First-principles data

Task: estimate the r²SCAN result for Sc₃RhZn₈ (R3m).
Answer: electrons per atom (filled shells, Sc 3d) 2.2, band centre from the Fermi level (filled shells, Sc 3d) -1.72 eV, electrons per atom (filled shells, Rh 4d) 8.6, band centre from the Fermi level (filled shells, Rh 4d) -2.26 eV, electrons per atom (filled shells, Zn 3d) 10 and band centre from the Fermi level (filled shells, Zn 3d) -7.65 eV

Task: estimate the r²SCAN result for LaScPd (P4/nmm).
Answer: formation energy -0.62 eV/atom

Q: What does r²SCAN give for La₂Pd₂Pt (Immm)?
A: The volume is 23.0 Å³/atom.

Q: What does r2SCAN+rVV10 give for Y5InTe4 (I4/m)?
A: The field gradient Vzz (In) is 3.60 ×10²¹ V/m², the field gradient's asymmetry (In) is 0.00, the quadrupole coupling size (In) is 67.3 MHz, the highest NQR line (In) is 11.2 MHz, the field gradient Vzz (Te) is 3.15 ×10²¹ V/m² and the field gradient's asymmetry (Te) is 0.40.

Q: What does r²SCAN give for ScRuZn₂ (I4/mmm)?
A: The reflectance (450 nm) is 57 %, the reflectance (550 nm) is 51 %, the reflectance (633 nm) is 45 % and the reflectance (650 nm) is 45 %.

Task: estimate the HSE06 result for C₇H₅NO₄ (P1̄).
Answer: calculated band gap 3.81 eV

Task: estimate the r²SCAN result for the Mössbauer hyperfine parameters of 121Sb in AuSb₂O₆ (P2₁/c).
Answer: isomer shift against InSb (Sb) 7.28 mm/s, quadrupole coupling (Sb) -2.60 mm/s, field gradient Vzz (Sb) 5.93 ×10²¹ V/m² and field gradient's asymmetry (Sb) 0.46

Task: estimate the r²SCAN result for PbWO₃(SeO₃) (P1̄).
Answer: shear modulus 27.8 GPa, Young's modulus 71.7 GPa, Poisson ratio 0.29, density 7.06 g/cm³, hydrostatic bulk modulus 48.4 GPa and universal anisotropy index 2.3